{"formula": "FeCo3", "sg": "Pmmm", "xc": "PBEsol", "calculated band gap [eV]": 0.00}